Within r2SCAN with HSE06 band edges, a Rh-on-Dy substitution in Dy2O3 (space group Ia-3, No. 206) (Wyckoff 8a site, 6-fold coordinated by O, mean neighbour distance 2.28 Å) is found to have a zero phonon line (electron capture at charge +1) of 3.48 eV, a relaxation energy (electron capture at charge +1) of 0.76 eV, a mean phonon energy (electron capture at charge +1) of 66 meV, a lower bound on the Huang Rhys factor (electron capture at charge +1) of 11.5, a classical barrier to nonradiative capture (electron capture at charge +1) of 2.45 eV and an emission width at 300 K (electron capture at charge +1) of 0.57 eV. Within r2SCAN+rVV10 with HSE06 band edges, C_{i} in rhombohedral Bi2Se3 (space group R-3m) (remark: a lower state may be missing; a charge may not be stable; this method missed its lab check on levels) is found to have a zero phonon line (hole capture at charge +3) of 0.41 eV, a relaxation energy (hole capture at charge +3) of 0.29 eV, a mean phonon energy (hole capture at charge +3) of 23 meV, a lower bound on the Huang Rhys factor (hole capture at charge +3) of 12.6 and a classical barrier to nonradiative capture (hole capture at charge +3) of 0.01 eV. Within HSE06, Cu on Ce's site in ceria (CeO2) (remark: a lower state may be missing; this method missed its lab check on levels) is found to have a zero phonon line (electron capture at charge -1) of 1.86 eV, a relaxation energy (electron capture at charge -1) of 1.12 eV, a mean phonon energy (electron capture at charge -1) of 69 meV, a lower bound on the Huang Rhys factor (electron capture at charge -1) of 16.1, a classical barrier to nonradiative capture (electron capture at charge -1) of 0.12 eV and an emission peak if radiative (electron capture at charge -1) of 0.74 eV. Pd on Zn's site in MgZn7Se8 (space group F-43m) (an ordered alloy, on the 4b site with 4 Se neighbours at a mean 2.47 Å) was studied in HSE06, where its zero phonon line (hole capture at charge -1) equals 1.31 eV, its relaxation energy (hole capture at charge -1) equals 0.22 eV, its mean phonon energy (hole capture at charge -1) equals 23 meV, its lower bound on the Huang Rhys factor (hole capture at charge -1) equals 9.5, its classical barrier to nonradiative capture (hole capture at charge -1) equals 1.35 eV and its emission peak if radiative (hole capture at charge -1) equals 1.09 eV. Within r2SCAN with HSE06 band edges, interstitial O in MgZn3Se4 (space group P-43m) (an ordered alloy) (remark: a lower state may be missing) is found to have a zero phonon line (electron capture at charge +1) of 2.46 eV, a relaxation energy (electron capture at charge +1) of 0.42 eV, a mean phonon energy (electron capture at charge +1) of 36 meV, a lower bound on the Huang Rhys factor (electron capture at charge +1) of 11.6, a classical barrier to nonradiative capture (electron capture at charge +1) of 2.47 eV and an emission width at 300 K (electron capture at charge +1) of 0.37 eV. Within r2SCAN+rVV10 with HSE06 band edges, C_{i} in ordered GeSe0.25S0.75 (space group P-1) (an ordered alloy) (remark: a lower state may be missing; a charge may not be stable) is found to have a zero phonon line (electron capture at charge -1) of 1.04 eV, a relaxation energy (electron capture at charge -1) of 0.19 eV, a mean phonon energy (electron capture at charge -1) of 47 meV, a lower bound on the Huang Rhys factor (electron capture at charge -1) of 3.9, a classical barrier to nonradiative capture (electron capture at charge -1) of 0.97 eV and an emission width at 300 K (electron capture at charge -1) of 0.26 eV. Zr on In's site in InAlP2 (space group P-4m2) was studied in DD-RSH-CAM (remark: a lower state may be missing; this method missed its lab check on levels), where its zero phonon line (hole capture at charge 0) equals 1.55 eV, its relaxation energy (hole capture at charge 0) equals 0.17 eV, its mean phonon energy (hole capture at charge 0) equals 42 meV, its lower bound on the Huang Rhys factor (hole capture at charge 0) equals 4.0, its classical barrier to nonradiative capture (hole capture at charge 0) equals 2.85 eV and its emission peak if radiative (hole capture at charge 0) equals 1.38 eV. Ti_{i} in ordered ZnSe0.25S0.75 (space group P-43m) (an ordered alloy) was studied in HSE06 (remark: a lower state may be missing; this method missed its lab check on levels), where its zero phonon line (hole capture at charge +1) equals 1.89 eV, its relaxation energy (hole capture at charge +1) equals 0.28 eV, its mean phonon energy (hole capture at charge +1) equals 32 meV, its lower bound on the Huang Rhys factor (hole capture at charge +1) equals 8.8, its classical barrier to nonradiative capture (hole capture at charge +1) equals 2.34 eV and its emission peak if radiative (hole capture at charge +1) equals 1.61 eV. Within r2SCAN with HSE06 band edges, Mn_{Zr} in ordered Hf0.5Zr0.5O2 (space group P-1) (an ordered alloy) (remark: this method missed its lab check on levels) is found to have a zero phonon line (hole capture at charge -2) of 3.01 eV, a relaxation energy (hole capture at charge -2) of 1.11 eV, a mean phonon energy (hole capture at charge -2) of 56 meV, a lower bound on the Huang Rhys factor (hole capture at charge -2) of 19.8, a classical barrier to nonradiative capture (hole capture at charge -2) of 0.82 eV and an emission width at 300 K (hole capture at charge -2) of 0.66 eV. Within DD-RSH-CAM, N_{i} in ordered In0.25Al0.75P (space group P-43m) (an ordered alloy) (remark: a lower state may be missing; this method missed its lab check on levels) is found to have a zero phonon line (hole capture at charge -1) of 1.45 eV, a relaxation energy (hole capture at charge -1) of 0.59 eV, a mean phonon energy (hole capture at charge -1) of 49 meV, a lower bound on the Huang Rhys factor (hole capture at charge -1) of 11.9, a classical barrier to nonradiative capture (hole capture at charge -1) of 0.32 eV and an emission peak if radiative (hole capture at charge -1) of 0.86 eV. Within DD-RSH-CAM, Ir_{Ge} in cristobalite-like GeSe2 (space group I-42d) is found to have a zero phonon line (electron capture at charge 0) of 1.53 eV, a relaxation energy (electron capture at charge 0) of 0.33 eV, a mean phonon energy (electron capture at charge 0) of 20 meV, a lower bound on the Huang Rhys factor (electron capture at charge 0) of 16.2, a classical barrier to nonradiative capture (electron capture at charge 0) of 1.10 eV and an emission peak if radiative (electron capture at charge 0) of 1.20 eV. Within HSE06, Ir_{Al} in zinc-blende AlSb is found to have a zero phonon line (hole capture at charge -1) of 0.92 eV, a relaxation energy (hole capture at charge -1) of 0.15 eV, a mean phonon energy (hole capture at charge -1) of 28 meV, a lower bound on the Huang Rhys factor (hole capture at charge -1) of 5.5, a classical barrier to nonradiative capture (hole capture at charge -1) of 0.99 eV and an emission peak if radiative (hole capture at charge -1) of 0.77 eV.